Calculated properties

bare W(110), C atom (in C5MoO5; bonded to O and Mo, and to 3 W of the surface; one of 2 alike) of reacted Mo(CO)6 (split into C5MoO5 (on W) and CO (on W)), coverage 0.88 per nm² by r²SCAN+rVV10 (remark: other products may be lower) => C–O bond length 1.32 Å, C–Mo bond length 2.19 Å, length of the shortest bond from carbon to surface tungsten 2.19 Å, d_max(C–W_surf) 2.25 Å, height h above the top non-H atom of the adsorbate-free slab 1.5 Å
quartz (SiO2) (P3221), interstitial carbon atom (C_{i}), defect charge -2, C1 point symmetry by r2SCAN => carbon–oxygen bond distance in the defect center 1.456 Å, net spin magnetic moment 0 μB
gaseous pentacarbonyliron (Fe(CO)5), C atom (bonded to O and Fe; the higher in binding energy of 2 such; one of 2 alike), one molecule in free space by r²SCAN+rVV10 => C–O bond length 1.14 Å, C–Fe bond length 1.79 Å
pristine Co(0001), C atom (bonded to O and Mo; one of 3 alike) of intact adsorbed Mo(CO)6, surface concentration Γ = 1.19 nm⁻² by r²SCAN+rVV10 (remark: at best metastable, as a reacted form is lower) => C–O bond length 1.14 Å, C–Mo bond length 2.02 Å, height h above the top non-H atom of the adsorbate-free slab 3.5 Å
pristine Ru(0001), C atom (in CO; bonded to O, and to 3 Ru of the surface) of reacted W(CO)6 (split into C5O5W (on Ru) and CO (on Ru)), surface concentration Γ = 0.99 nm⁻² by r²SCAN+rVV10 (remark: other products may be lower) => C–O bond length 1.18 Å, length of the shortest bond from carbon to surface ruthenium 2.04 Å, d_max(C–Ru_surf) 2.22 Å, height h above the top non-H atom of the adsorbate-free slab 1.5 Å
OH- and H-passivated Si(100)-2×1 (one of each per dimer, OH lining one side of the row and H the other), C atom (in C2HF3O2; bonded to 2 O and C, and to Si of the surface) of reacted CF3COOH (inserted into a surface Si-Si bond), surface concentration Γ = 0.85 nm⁻² by r²SCAN+rVV10 (remark: other products may be lower) => C–O bond length 1.40 Å, d(C–C) 1.54 Å, distance from adsorbate C to the bonded surface Si atom 1.97 Å, height h above the top non-H atom of the adsorbate-free slab -0.1 Å
gaseous dimanganese decacarbonyl (Mn2(CO)10), C atom (bonded to O and Mn; one of 10 alike), isolated molecule by r²SCAN+rVV10 => C–O bond length 1.14 Å, C–Mn bond length 1.84 Å
gaseous bis(acetylacetonato)tin (Sn(acac)2), C atom (bonded to O and 2 C; one of 4 alike), one molecule in free space by r²SCAN+rVV10 => C–O bond length 1.26 Å, smallest bonded C–C distance 1.41 Å, C-C bond length (max) 1.50 Å